DFT results

Formula  Case  Functional  Spin moment inside the atomic spheres of the ruthenium at 13.99 fs [Bohr magnetons]  Spin moment inside the atomic spheres of the ruthenium at 27.19 fs [Bohr magnetons]  Spin moment inside the atomic spheres of the ruthenium at 42.59 fs [Bohr magnetons]  Spin moment inside the atomic spheres of the ruthenium at 57.99 fs [Bohr magnetons]  Spin moment inside the atomic spheres of the ruthenium at 77.79 fs [Bohr magnetons]  Spin moment inside the atomic spheres of the ruthenium at 104.19 fs [Bohr magnetons]
Ru(0001), with a full layer of H in fcc hollows  recoil ejection of Ru from the surface, kick along the outward normal to the Ru atom, which has 9 Ru-Ru and 3 Ru-H bonds to the surface and lies 1.04 Å below the highest atom, 1.01 nm² cell at 0 K, one trajectory after a recoil of 8.639 eV  r2SCAN molecular dynamics  0.00  1.78  2.34  2.09  2.50  2.84